Simulation summary

Task: estimate the r²SCAN result for SrAu$_{4}$Sb$_{4}$ in I4/m.
Answer: volume 27.8 Å3/atom

Q: What does optB88-vdW give for CrAg5 in C2/m?
A: The volume is 17.3 Å3/atom.

Task: estimate the BEEF-vdW result for Ni$_{5}$Cu$_{2}$Au$_{2}$ in Immm (+2% biaxial strain in the (001) plane).
Answer: magnetization M 0.20 μ_B/atom

Q: What does AM05 give for CaIn$_{2}$Sb in P4/mmm (remark: doubtful: it includes the strain energy of another functional's geometry)?
A: The formation energy from the elements is -0.43 eV per atom.

Q: What does HSE06+D3(BJ) give for NbTeSe in P-3m1?
A: The formation energy from the elements is -0.70 eV per atom.

Q: What does GGA-PBEsol give for Fe$_{2}$Pt$_{3}$Cu$_{2}$ in C2/m?
A: The average distance from the Cu site to its 12 nearest neighbors is 2.663 Å.

Q: What does r²SCAN give for Co$_{3}$Pb$_{2}$Al in I4/mmm?
A: The density of states N(E) averaged over approximately E$_{F}$ ± 0.4 eV is 0.412 states/eV per atom, the spin polarisation in the vicinity of the Fermi level is -11.82 % and the largest atomic spin magnetic moment is 0.998 μB.

Q: What does GGA-PBEsol give for Cd2LuPt in Cmcm?
A: The lowest zone-centre optic mode frequency (negative when imaginary) is 54.06 cm^-1.

Task: estimate the rVV10 result for C$_{16}$H$_{22}$Br$_{6}$F$_{2}$As$_{2}$Sn in P-1.
Answer: arithmetic mean of the Voigt and Reuss shear moduli 3.89 GPa, VRH-averaged elastic modulus E 10.42 GPa and ν$_{VRH}$ 0.339

Q: What does GGA-PBEsol give for AgFeSnSe$_{4}$ in Imma (+1% biaxial strain in the (001) plane)?
A: The a-axis length is 7.421 Å, the cell parameter along the b axis is 7.799 Å, the lattice parameter c is 10.71 Å, the ρ$_{calc}$ is 6.409 g cm⁻³, the ⟨d$_{NN}$⟩ is 2.468 Å and the shortest Ag nearest-neighbour distance is 2.583 Å.

Task: estimate the rev-vdW-DF2 result for sodium tin bromide in P1 (Cm order with 57% unlike pairs).
Answer: ρ$_{calc}$ 3.953 g cm⁻³ and ⟨d$_{NN}$⟩ 2.869 Å

Task: estimate the TM result for silver gallium oxide in Pna2$_{1}$ (-1% biaxial strain in the (100) plane) (remark: doubtful).
Answer: m$_{h}$* (harmonic average over directions) 3.203 m₀

Q: What does r²SCAN give for Ge$_{5}$Si$_{4}$C in Imm2 (at 2.5 GPa)?
A: The volume is 18.7 Å3/atom.

Q: What does MGGAC give for IrCr$_{2}$SbO$_{8}$ in Cmmm (remark: doubtful)?
A: The density of states N(E) averaged over approximately E$_{F}$ ± 0.4 eV is 0.186 states/eV per atom, the spin polarisation in the vicinity of the Fermi level is 91.96 % and the largest atomic spin magnetic moment is 2.686 μB.

Task: estimate the r²SCAN+D3(BJ) result for InSbS$_{3}$ in P3m1.
Answer: m$_{h}$* (harmonic average over directions) 0.773 m₀

Task: estimate the GGA-PBEsol result for Hf$_{4}$IrRh$_{3}$As$_{4}$ in P-43m.
Answer: formation energy from the elements -0.96 eV per atom